Simulation summary

Within PBEsol, ordered TaAs0.5P0.5 [Imm2] (1/1 SL) is found to have a volume per atom of 16 Å^3/atom.
Within MACE-MPA-0 (machine-learned potential), RhSbTa6 [P-4m2] (2/2 SL) is found to have a volume per atom of 18 Å^3/atom.